Simulation summary

When the band of the Si-H stretch of SiH bonded to Ge and two Si (one mode per cell) at the reacting site after the step Si2H6(g) → Si2H5* + H* (at the two atoms of one dimer (bare Si and bare Ge)) on otherwise H-covered Si(001)-2×1 (2.4 nm² cell) is calculated with DFT-PBEsol (remark: the product may have lower forms), the harmonic wavenumber is 2093 cm-1.
When the vacancy–P complex (V_{O}–P_{Si}) in low quartz (SiO2) (charge -1, C1 symmetry, local vibrational mode: the highest of 2, mostly of atoms other than the defect's P, in a phonon gap) is calculated with DFT-r2SCAN (remark: its lab check passed, but had no case like this), the harmonic wavenumber is 963 cm-1.